DFT results

Within LDA, PdSi₂ (Fm-3m) is found to have a volume of 15.7 Å³/atom.
Within r2SCAN+SOC, CaRhInSn (Cmc21) (at 2 GPa) is found to have a volume of 21.6 Å³/atom.